Calculated properties

compound & symmetry & functional & lowest zone-centre optic mode frequency (negative when imaginary) [cm^-1] \\
\hline
Hf2Nb3N5 & R-3m & PET-OMat-S (machine-learned potential) & 74.01 \\